We ran DFT-r2SCAN on As1 Mg2 O6 Y1 (R3) (R3 ordering, 54% unlike pairs) and found that its relative energy taking the R3 atomic ordering with 100% unlike-species pairs as zero is -36.57 meV per atom. We ran rev-vdW-DF2 on the zirconium tungsten vanadium sulfide Zr₂WVS₈ (Pmm2) and found that its ΔHf is -1.17 eV per atom. When NiAg3Cu4 (P2/m) is calculated with SevenNet-0 (machine-learned potential), the Voigt–Reuss–Hill shear modulus is 30.96 GPa, the Young's modulus (Voigt–Reuss–Hill average) is 85.10 GPa, the VRH Poisson's ratio is 0.374, the speed of sound (longitudinal, polycrystalline) is 4.059 km s⁻¹, the vt (polycrystal) is 1.819 km s⁻¹ and the θD from elastic constants is 252.8 K. We ran r2SCAN+rVV10 on intermetallic VMnFeMg (F4̄3m) (remark: doubtful) and found that its average DOS within approximately ±0.4 eV of the Fermi level is 0.568 states/eV per atom, its spin polarization near the Fermi level is -6.17 % and its highest spin magnetic moment among all atomic sites is 3.703 μB. We ran DFT-PBEsol on Br2 Cl2 Cu1 Tl2 (I4/mmm) (+1% isotropic strain within the (110) plane) and found that its volume is 26.4 Å^3/atom. We ran SevenNet-0 (machine-learned potential) on intermetallic Mo₃Ag₄Cu (P2/m) and found that its ΔHf is 0.40 eV per atom. When the magnesium mercury lead arsenide MgHgPb₂As₄ (I4̄) (+1% biaxial (001) strain at constant perpendicular cell length) is calculated with DFT-HSE06, the calculated energy gap is 0.00 eV. When intermetallic TaMo₇ (P4/mmm) (-2.4% uniaxial deformation along [110], cell otherwise fixed) is calculated with BLYP (remark: doubtful), the average DOS within approximately ±0.2 eV of the Fermi level is 0.529 states/eV per atom.